Calculated properties

## OsO₂Cl₂, nanosheet
HSE06 hybrid DFT results
workfunction: 7.67 eV

## La₂PtPd(11-20) surface (#166), 8.4 Å thick film
rMS-RPBEl results
remark: doubtful: it includes the strain energy of another functional's geometry
surface energy σ: 0.89 J/m²

## Sr₂Ag₂TeSBr₂ (#74)
DFT (PBEsol) results
remark: doubtful: the cell and its end members may not have kept one structure
enthalpy of mixing ΔH_mix from the P4/nmm end members SrAgTeBr and SrAgSBr: 6.383 meV atom⁻¹

## Sc₄AgCu₂Ga(10-10) surface (#166), 5.4 Å thick film
r2SCAN+D3(BJ) results
near-Fermi-level density of states (DOS, window half-width ≈ 0.2 eV): 0.775 states/eV per atom

## Sr5Sn2 (C2/c)
BEEF-vdW results
remark: doubtful: it includes the strain energy of another functional's geometry
ΔH_f: -0.48 eV per atom

## Zr₄CuAs(101) surface (#124), 8.3 Å thick film
N12 results
remark: doubtful: it includes the strain energy of another functional's geometry
surface energy σ: 1.86 J/m²

## Ti₃Se₂ (#139), Cl_Se, 1/10 substitution
DFT-LDA results
near-Fermi-level density of states (DOS, window half-width ≈ 0.4 eV): 0.643 states/eV per atom

## ZrTiTa₁₂W₂ (#202)
DFT (PBEsol) results
average volume per atom: 17.9 Å³/atom